Calculated properties

Compound	System	Theory	Remark	Energy relative to the polar Pca21 phase [meV per formula unit]
P21/c monoclinic ZrO2 with 6.25% La and 6.25% Y cation-site substitution and 3.12% compensating O-site vacancies	0 GPa, Zr28La2Y2O62 quasirandom supercell, single configuration	PBEsol	not checked against measurements; the polar phase is strongly distorted	-17.3
HfO2 in the tetragonal P42/nmc phase with 12.5% tellurium substitution on the cation sublattice	0 GPa, Hf28Te4O64 quasirandom supercell, single configuration	HSE06 on r²SCAN+rVV10 geometries	the same calculation in r2SCAN+rVV10 missed its lab check; the tetragonal cell is distorted, and is tetragonal only on average	58.1
Hf0.5Zr0.5O2 + 12.5 at.% Nd (cation basis), orthorhombic Pbca, antipolar, with 3.12% of O sites empty to balance the dopant charge	0 GPa, Hf14Zr14Nd4O62 quasirandom supercell, single configuration	PBEsol	not checked against measurements	0.2
antipolar orthorhombic (Pbca) HfO2 with Lu on 12.5% of the cation sites and compensating vacancies on 3.12% of the O sites	stress-free, one quasi-random Hf28Lu4O62 cell	r2SCAN	not checked against measurements	-4.3
ZrO2:C (6.25 cat%) in the monoclinic P21/c phase	0 GPa, Zr30C2O64 quasirandom supercell, single configuration	PBEsol	not checked against measurements	-53.9
ZrO2 + 18.8 at.% Gd (cation basis), orthorhombic Pbca, antipolar, with 4.69% of O sites empty to balance the dopant charge	0 GPa, Zr26Gd6O61 quasirandom supercell, single configuration	r2SCAN	not checked against measurements; the polar phase is strongly distorted; a more distorted form of the stress-free polar phase is lower; the antipolar phase is strongly distorted; a more distorted form of the stress-free antipolar phase is lower	-12.4
Hf0.5Zr0.5O2 + 12.5 at.% Yb (cation basis), orthorhombic Pbca, antipolar, with 3.12% of O sites empty to balance the dopant charge	0 GPa, Hf14Zr14Yb4O62 quasirandom supercell, single configuration	r2SCAN	not checked against measurements	-1.1
P21/c monoclinic ZrO2 with 6.25% La and 3.12% Ti cation-site substitution and 1.56% compensating O-site vacancies	0 GPa, Zr29La2TiO63 quasirandom supercell, single configuration	r2SCAN	not checked against measurements	-30.0